Compound & Space group & System & Functional & Remark & Isotropic ¹⁷⁷Hf hyperfine coupling a [MHz] & Axial ¹⁷⁷Hf hyperfine coupling b (A∥ = a + 2b) [MHz] \\
\hline
monoclinic HfO2 & No. 14 & H(i)–W(Hf) center, charge 0, spin 1/2, about C1 symmetry, nucleus: Hf with 7 O at 2.04 to 2.25 Å, 3.31 Å from the atom with the most spin & DD-PBE0 on HSE06 geometries & hardly checked against measurements for such a metal; the isotropic part lacks core polarization & 7.14 & 0.35 \\